Calculated properties

According to a mean-field microkinetic model on rev-vdW-DF2 (worse than guessing on published processes), thermal ALD cycle [RuCl2(CO)3]2/purge/O3/purge/H2/purge for Ru growth on Ru(0001) (doses: 10 Pa for 2 s then 100 Pa for 10 s then 100 Pa for 10 s, with 5 s purges) (remark: this model missed its lab check; the model has no sink for the precursor's carbon, so any that stays limits growth; by-products leave only because the model's crowding weakens their binding; self-limited growth) has a net growth per cycle (GPC) of Ru at 200 °C of 3.1 atoms/nm² and a net growth per cycle (GPC) of Ru at 300 °C of 3.5 atoms/nm².